Task: estimate the G0W0@ωB97X-D3(BJ)//ωB97X-D3(BJ) result for gaseous TiMeCl2 (name: dichloro(methyl)titanium) (remark: not checked against measurements).
Answer: negative of the energy of occupied level 7 relative to vacuum, counted from the highest, degenerate levels grouped 12.7 eV, negative of the energy of occupied level 8 relative to vacuum, counted from the highest, degenerate levels grouped 13.3 eV, negative of the energy of occupied level 9 relative to vacuum, counted from the highest, degenerate levels grouped 13.4 eV, negative of the energy of occupied level 10 relative to vacuum, counted from the highest, degenerate levels grouped 14.5 eV, negative of the energy of occupied level 11 relative to vacuum, counted from the highest, degenerate levels grouped 22.2 eV and negative of the energy of occupied level 12 relative to vacuum, counted from the highest, degenerate levels grouped 24.4 eV

Task: estimate the r2SCAN+rVV10 result for a short-circuited CoSi2(001)/Hf0.5Zr0.5O2(001)/CoSi2(001) capacitor with a ferroelectric Pca2_1 film and Si-terminated electrodes (8 cation planes thick, ordered alloy, fluorite-type CoSi2 strained to fit the film, abrupt single-domain model, polarization counted from cubic fluorite, with 1/2 O removed and 1/2 N added for each outermost cation at its top interface, polarized away from the top interface, at the interface that the polarization points away from) (remark: not checked against measurements; the electrode is strained by up to 5.1%).
Answer: greatest out-of-plane protrusion of the film's O atoms past its interfacial cation layer 1.11 angstrom

Task: estimate the r2SCAN+rVV10 on rescaled rev-vdW-DF2 geometries result for H in place of one Cu atom 3.7 Å below the Cu(110) surface (H sits at the side of the vacancy, whose formation is included) (remark: the same calculation in rev-vdW-DF2 missed its lab check on pure metals).
Answer: E_f(H_Cu) with μ_H = ½ E(H2, g) and μ_Cu from bulk Cu 1.34 eV

Q: What does RPBE//r2SCAN+rVV10 give for the reaction O-In(NMe2)2* + H2O → O-In(NMe2)(OH)* + HNMe2 (co-reactant's ligand exchange; following O-H* + In(NMe2)3 → O-In(NMe2)2* + HNMe2; the grafted In is bonded to one O and two OH of the surface) on hydroxylated β-Ga2O3(010) surface (5.8 terminal OH nm⁻², 5.8 bridging OH nm⁻²) (1.37 nm² slab cell) (remark: r2SCAN+rVV10 missed its lab check on barriers; a barrierless path may exist; a higher saddle may lie on the way; the saddle covers only a later part of the step)?
A: The energy barrier measured from the start of the path is -0.04 eV and the relative energy of the transition state (zero = separated reactants) is -0.36 eV.

Task: estimate the PBEsol result for Ca-doped wurtzite ZnS with Ca on 33.3% of cation sites (zero external stress, random alloy modelled by one Zn32Ca16S48 SQS) (remark: the same calculation in HSE06 missed its lab check).
Answer: theoretical energy band gap (counting any defect levels) 2.2 eV

Task: estimate the BEEF-vdW on rescaled rev-vdW-DF2 geometries result for a subsurface O interstitial in TiSi(210) (Si/Ti termination) (axes b < c < a, the most weakly bound atom of an adsorbed layer of 5.1 O atoms/nm² (5 per cell), with the others left on the surface, most stable site 2.15 to 4.3 Å deep) (remark: the same calculation in rev-vdW-DF2 missed its lab check on pure metals).
Answer: energy relative to the O adatom 2.09 eV

Task: estimate the RPBE result for Ti diffusion along the coincidence interface of Cu(111) with Ti-terminated TiN(111) (4:3 surface unit cells, twist angle 30°, in-plane strain in TiN of -2.4% and -2.4%) (remark: the same calculation in r2SCAN missed its lab check; an idealized interface; may depend on the cell's width).
Answer: vacancy-mediated migration barrier of substitutional Ti on Cu sites along [-101], as an Ti–vacancy pair 0.59 eV and vacancy-mediated migration barrier of substitutional Ti on Cu sites along [1-21], as an Ti–vacancy pair 0.59 eV

Task: estimate the PBEsol result for Pd ad-cluster of 4 atoms on Ti(0001) (lowest-energy geometry found, no chemical reaction with the support) (remark: the same calculation in r2SCAN+rVV10 missed its lab check; a larger cell may hold a lower, longer shape; the program warned about an electronic state; the slab's magnetism may be an artefact).
Answer: energy gain per atom on clustering of isolated adatoms (positive if clustering is favorable) 0.03 eV, ΔE for detaching one adatom to infinite separation on the surface 0.04 eV, E/atom above the bulk metal -1.02 eV, binding energy per atom relative to free atoms (positive = bound) 5.47 eV and fragmentation energy into adsorbed clusters of 2 and 2 atoms 0.11 eV